Calculated properties

Ti_5/β-Si3N4(10-10) with surface NH2 and NH densities of 4.5 and 4.5 nm⁻², respectively, most favorable lying-down configuration by r2SCAN+rVV10 (remark: may include a change of the surface itself; the flat form isn't level) => shortest Ti-Ti distance within the cluster 2.39 Å, shortest distance to a surface H atom 2.01 Å, net Bader charge on the cluster 0.70 e, net Hirshfeld spin moment on the cluster 3.8 μB, adhesion energy against the free cluster frozen in this shape (positive if bound) 3.65 eV